First-principles data

With MACE-MPA-0 (machine-learned potential), we obtain for SrMgZnSb$_{2}$O$_{8}$ (No. 143) (remark: doubtful: the cell and its end members may not have kept one structure) a ΔE$_{mix}$ vs. P-3 SrMg$_{2}$Sb$_{2}$O$_{8}$ and P-3 SrZn$_{2}$Sb$_{2}$O$_{8}$ of 0.434 meV per atom.